Calculated properties

When inverse perovskite NNd3Sn is calculated with r2SCAN+rVV10, the electrons per atom (filled shells, Nd 5d) is 2.0, the band centre from the Fermi level (filled shells, Nd 5d) is -2.28 eV, the electrons per atom (filled shells, Sn 5s) is 1.4, the band centre from the Fermi level (filled shells, Sn 5s) is -7.66 eV, the electrons per atom (filled shells, Sn 5p) is 3.0 and the band centre from the Fermi level (filled shells, Sn 5p) is -2.37 eV.
When PtAsO4 in I41md is calculated with r2SCAN, the electrons per atom (filled shells, O 2p) is 4.8 and the band centre from the Fermi level (filled shells, O 2p) is -5.54 eV.
We ran r2SCAN on Ir2La3NiSn3 in P-62m, No. 189 and found that its electrons per atom (filled shells, La 5d) is 2.3, its band centre from the Fermi level (filled shells, La 5d) is -2.60 eV, its electrons per atom (filled shells, La 4f) is 0.2, its band centre from the Fermi level (filled shells, La 4f) is -1.68 eV, its electrons per atom (filled shells, Ni 3d) is 8.9 and its band centre from the Fermi level (filled shells, Ni 3d) is -1.80 eV.
When La3NiAl in P42/mnm is calculated with r2SCAN, the electrons per atom (filled shells, La 5d) is 2.4, the band centre from the Fermi level (filled shells, La 5d) is -1.54 eV, the electrons per atom (filled shells, La 4f) is 0.2, the band centre from the Fermi level (filled shells, La 4f) is -1.24 eV, the electrons per atom (filled shells, Ni 3d) is 8.8 and the band centre from the Fermi level (filled shells, Ni 3d) is -2.16 eV.
When K2NpO12Ta3 in R-3m, No. 166 is calculated with r2SCAN, the electrons per atom (filled shells, Ta 5d) is 2.3, the band centre from the valence band top (filled shells, Ta 5d) is -3.54 eV, the electrons per atom (filled shells, O 2p) is 4.8 and the band centre from the valence band top (filled shells, O 2p) is -2.27 eV.
We ran r2SCAN on CuOSbSe in Pmc2_1, No. 26 and found that its electrons per atom (filled shells, Cu 3d) is 9.8, its band centre from the valence band top (filled shells, Cu 3d) is -2.43 eV, its electrons per atom (filled shells, Sb 5s) is 1.7, its band centre from the valence band top (filled shells, Sb 5s) is -8.55 eV, its electrons per atom (filled shells, Sb 5p) is 1.7 and its band centre from the valence band top (filled shells, Sb 5p) is -5.27 eV.
When Ge2Br3F in C2/m is calculated with r2SCAN+rVV10, the electrons per atom (filled shells, Ge 4s) is 1.9, the band centre from the valence band top (filled shells, Ge 4s) is -5.75 eV, the electrons per atom (filled shells, Ge 4p) is 1.3, the band centre from the valence band top (filled shells, Ge 4p) is -3.09 eV, the electrons per atom (filled shells, Br 4p) is 5.3 and the band centre from the valence band top (filled shells, Br 4p) is -2.08 eV.
We ran r2SCAN on Au3In2Zn2 in C2/m, No. 12 and found that its electrons per atom (filled shells, In 5p) is 2.3 and its band centre from the Fermi level (filled shells, In 5p) is -3.89 eV.
We ran r2SCAN on Co2SnZr6 in Immm, No. 71 and found that its electrons per atom (filled shells, Sn 5p) is 3.1 and its band centre from the Fermi level (filled shells, Sn 5p) is -2.99 eV.
When RhSn2Y6 in P-62m, No. 189 is calculated with r2SCAN, the electrons per atom (filled shells, Sn 5p) is 3.2 and the band centre from the Fermi level (filled shells, Sn 5p) is -2.00 eV.
We ran r2SCAN+rVV10 on Ba6Au2AsI3 in C2/m and found that its electrons per atom (filled shells, Ba 5p) is 6.0, its band centre from the valence band top (filled shells, Ba 5p) is -14.42 eV, its electrons per atom (filled shells, Au 5d) is 9.8, its band centre from the valence band top (filled shells, Au 5d) is -4.65 eV, its electrons per atom (filled shells, As 4s) is 1.8 and its band centre from the valence band top (filled shells, As 4s) is -9.78 eV.
When Sc2Rh4InGa in P4/mmm is calculated with r2SCAN, the electrons per atom (filled shells, In 5p) is 2.2, the band centre from the Fermi level (filled shells, In 5p) is -3.58 eV, the electrons per atom (filled shells, Ga 4s) is 1.2, the band centre from the Fermi level (filled shells, Ga 4s) is -7.33 eV, the electrons per atom (filled shells, Ga 4p) is 2.2 and the band centre from the Fermi level (filled shells, Ga 4p) is -3.68 eV.
When MnScSe3 in C2/m, No. 12 is calculated with r2SCAN, the electrons per atom (filled shells, Mn 3d) is 5.3, the band centre from the valence band top (filled shells, Mn 3d) is -3.25 eV, the electrons per atom (filled shells, Sc 3d) is 1.7, the electrons per atom (filled shells, Se 4p) is 4.7 and the band centre from the valence band top (filled shells, Se 4p) is -2.56 eV.
We ran r2SCAN+rVV10 on In2Te4V in P-3m1, No. 164 and found that its electrons per atom (filled shells, In 5s) is 1.1, its band centre from the valence band top (filled shells, In 5s) is -6.58 eV, its electrons per atom (filled shells, In 5p) is 1.7, its electrons per atom (filled shells, V 3d) is 3.8, its band centre from the valence band top (filled shells, V 3d) is -0.78 eV and its electrons per atom (filled shells, Te 5s) is 1.7.
When GaN3Ti4 in P6_3/mmc, No. 194 is calculated with r2SCAN, the electrons per atom (filled shells, N 2p) is 4.2 and the band centre from the Fermi level (filled shells, N 2p) is -5.62 eV.
When LaY6Sc in P4/mmm is calculated with r2SCAN, the electrons per atom (filled shells, La 5d) is 2.6, the band centre from the Fermi level (filled shells, La 5d) is -0.98 eV, the electrons per atom (filled shells, La 4f) is 0.1, the band centre from the Fermi level (filled shells, La 4f) is -0.55 eV, the electrons per atom (filled shells, Y 4d) is 2.0 and the band centre from the Fermi level (filled shells, Y 4d) is -0.90 eV.
We ran r2SCAN+rVV10 on Tl2AcScTe4 in P2/m and found that its electrons per atom (filled shells, Tl 6s) is 1.9, its band centre from the valence band top (filled shells, Tl 6s) is -5.40 eV, its electrons per atom (filled shells, Tl 6p) is 1.0, its electrons per atom (filled shells, Sc 3d) is 1.6, its band centre from the valence band top (filled shells, Sc 3d) is -2.50 eV and its electrons per atom (filled shells, Ac 6d) is 2.0.
When MoPt2Rh2 in C2/m, No. 12 is calculated with r2SCAN, the electrons per atom (filled shells, Mo 4d) is 5.1, the band centre from the Fermi level (filled shells, Mo 4d) is -3.13 eV, the electrons per atom (filled shells, Rh 4d) is 8.2, the band centre from the Fermi level (filled shells, Rh 4d) is -2.93 eV, the electrons per atom (filled shells, Pt 5d) is 8.8 and the band centre from the Fermi level (filled shells, Pt 5d) is -3.94 eV.
We ran r2SCAN on Na2PuS4Sn in P2/m, No. 10 and found that its electrons per atom (filled shells, Pu 6d) is 2.1, its electrons per atom (filled shells, Pu 5f) is 5.3, its band centre from the Fermi level (filled shells, Pu 5f) is -0.80 eV, its electrons per atom (filled shells, Sn 5s) is 1.6, its band centre from the Fermi level (filled shells, Sn 5s) is -5.92 eV and its electrons per atom (filled shells, Sn 5p) is 1.7.
When Bi2Co2Y7 in Imm2, No. 44 is calculated with r2SCAN, the electrons per atom (filled shells, Y 4d) is 2.1, the band centre from the Fermi level (filled shells, Y 4d) is -1.47 eV, the electrons per atom (filled shells, Co 3d) is 7.8, the band centre from the Fermi level (filled shells, Co 3d) is -1.86 eV, the electrons per atom (filled shells, Bi 6s) is 1.6 and the band centre from the Fermi level (filled shells, Bi 6s) is -11.15 eV.
When Eu2FeH6 in Fm-3m, No. 225 is calculated with r2SCAN, the electrons per atom (filled shells, Eu 5d) is 1.4, the band centre from the valence band top (filled shells, Eu 5d) is -4.74 eV, the electrons per atom (filled shells, Eu 4f) is 6.9, the band centre from the valence band top (filled shells, Eu 4f) is -0.14 eV, the electrons per atom (filled shells, Fe 3d) is 7.0 and the band centre from the valence band top (filled shells, Fe 3d) is -2.27 eV.
We ran r2SCAN on Sr2SF2 in P-3m1 and found that its electrons per atom (filled shells, S 3p) is 5.4, its band centre from the valence band top (filled shells, S 3p) is -0.72 eV, its electrons per atom (filled shells, F 2p) is 5.8 and its band centre from the valence band top (filled shells, F 2p) is -4.24 eV.
We ran r2SCAN on Ba2MgRhO6 in Fm-3m and found that its electrons per atom (filled shells, Ba 5p) is 5.9, its band centre from the valence band top (filled shells, Ba 5p) is -10.35 eV, its electrons per atom (filled shells, Rh 4d) is 6.5, its band centre from the valence band top (filled shells, Rh 4d) is -4.82 eV, its electrons per atom (filled shells, O 2p) is 5.1 and its band centre from the valence band top (filled shells, O 2p) is -2.12 eV.
We ran r2SCAN+U on CdO6SbW in P4_2nm, No. 102 and found that its electrons per atom (filled shells, Cd 4d) is 9.9, its band centre from the valence band top (filled shells, Cd 4d) is -7.01 eV, its electrons per atom (filled shells, W 5d) is 3.2, its band centre from the valence band top (filled shells, W 5d) is -4.53 eV, its electrons per atom (filled shells, Sb 5s) is 0.7 and its band centre from the valence band top (filled shells, Sb 5s) is -9.33 eV.
When CaTiPt2Ga2 in P-3m1 is calculated with r2SCAN, the electrons per atom (filled shells, Ti 3d) is 2.8, the band centre from the Fermi level (filled shells, Ti 3d) is -2.05 eV, the electrons per atom (filled shells, Pt 5d) is 9.0, the band centre from the Fermi level (filled shells, Pt 5d) is -3.57 eV, the electrons per atom (filled shells, Ga 4s) is 1.3 and the band centre from the Fermi level (filled shells, Ga 4s) is -6.69 eV.
When Co2In3La7 in Cmmm, No. 65 is calculated with r2SCAN, the electrons per atom (filled shells, In 5s) is 1.2, the band centre from the Fermi level (filled shells, In 5s) is -5.11 eV, the electrons per atom (filled shells, In 5p) is 2.2 and the band centre from the Fermi level (filled shells, In 5p) is -1.19 eV.
We ran r2SCAN+rVV10 on BiO3Sb in R-3, No. 148 and found that its electrons per atom (filled shells, Sb 5p) is 1.5, its band centre from the valence band top (filled shells, Sb 5p) is -3.86 eV, its electrons per atom (filled shells, O 2p) is 5.0 and its band centre from the valence band top (filled shells, O 2p) is -3.24 eV.
We ran r2SCAN on As2C2MnTi3 in P3m1, No. 156 and found that its electrons per atom (filled shells, Ti 3d) is 2.9, its band centre from the Fermi level (filled shells, Ti 3d) is -2.70 eV, its electrons per atom (filled shells, Mn 3d) is 5.7, its band centre from the Fermi level (filled shells, Mn 3d) is -2.87 eV, its electrons per atom (filled shells, C 2p) is 3.4 and its band centre from the Fermi level (filled shells, C 2p) is -3.65 eV.
We ran r2SCAN on MgGa2Al in P4/mmm and found that its electrons per atom (filled shells, Ga 4s) is 1.3, its band centre from the Fermi level (filled shells, Ga 4s) is -5.90 eV, its electrons per atom (filled shells, Ga 4p) is 2.3, its band centre from the Fermi level (filled shells, Ga 4p) is -3.83 eV, its electrons per atom (filled shells, Al 3p) is 2.1 and its band centre from the Fermi level (filled shells, Al 3p) is -4.28 eV.
We ran r2SCAN on AgGaZn6 in R-3, No. 148 and found that its electrons per atom (filled shells, Ga 4p) is 3.4 and its band centre from the Fermi level (filled shells, Ga 4p) is -4.15 eV.
We ran r2SCAN on GaNb6W in Pm-3, No. 200 and found that its electrons per atom (filled shells, Nb 4d) is 4.2, its band centre from the Fermi level (filled shells, Nb 4d) is -1.90 eV, its electrons per atom (filled shells, W 5d) is 4.9, its band centre from the Fermi level (filled shells, W 5d) is -2.01 eV, its electrons per atom (filled shells, Ga 4s) is 1.0 and its band centre from the Fermi level (filled shells, Ga 4s) is -7.01 eV.
When Cs2PtI2Cl4 in I4/mmm is calculated with r2SCAN+rVV10, the electrons per atom (filled shells, Cl 3p) is 5.5 and the band centre from the valence band top (filled shells, Cl 3p) is -2.80 eV.